Ir(CH2CHCH2)2 on the (211) surface of iridium by r2SCAN+rVV10//rev-vdW-DF2 (remark: the same calculation in rev-vdW-DF2 missed its lab check) => formation energy (reference species: Ir(s), CH4(g), H2(g)) 3.19 eV
CH3NC(CH)O adsorbed on Ru(10-11) by rev-vdW-DF2 (remark: this method missed its lab check) => ΔE_form (ref. CH4(g), H2O(g), NH3(g), H2(g)) 2.39 eV
SiClN(CH3)2 adsorbed on the Si-terminated (112) surface of tetragonal MoSi2 by optB88-vdW//rev-vdW-DF2 (remark: the same calculation in rev-vdW-DF2 missed its lab check) => formation energy with respect to gaseous CH4, NH3, SiH4, HCl and H2 -0.53 eV
SiF2I adsorbed on CoSi(100) exposing both Co and Si atoms by rev-vdW-DF2 (remark: this method missed its lab check) => ΔE_form (ref. HF(g), SiH4(g), HI(g), H2(g)) -4.98 eV
Rh(cyclo[CH2CHCHCHCHCH])(EtCp) adsorbed on Rh(211) by rev-vdW-DF2 (remark: this method missed its lab check; a bond is so stretched that an adsorbate may be little more than its pieces; some starts fell apart, so it may be short-lived) => formation energy (reference species: Rh(s), CH4(g), H2(g)) 8.96 eV
amorphous indium zinc oxide (1:5 In:Zn) with one O replaced by N, O site originally coordinated by Zn (1.94 Å) and two In (2.09, 2.25 Å), E_F at the CBM, referenced to ½N2 and ½O2 by r2SCAN (remark: a learned potential made the glass; not checked against measurements, and a related check on crystals missed; a single hole may be bound too weakly; one site in one model; may include the glass's own relaxation) => charged-state formation energy (q = 0) 4.43 eV
Ta(CO)/ε-TaN(10-11) (N-terminated surface) by rev-vdW-DF2 (remark: this method missed its lab check) => ΔE_form (ref. Ta(s), CH4(g), H2O(g), H2(g)) 1.28 eV
N on O's site in amorphous In-Ga-Zn oxide (In:Ga:Zn = 2:3:1), at an O site originally bonded to Ga at 1.87 Å, Ga at 2.04 Å, In at 2.26 Å, In at 2.41 Å, Fermi level at the conduction band minimum, against ½N2 and ½O2 by HISS (remark: a learned potential made the glass; not checked against measurements, and a related check on crystals missed; a single hole may be bound too weakly; one site in one model; may include the glass's own relaxation) => charged-state formation energy (q = 0) 4.83 eV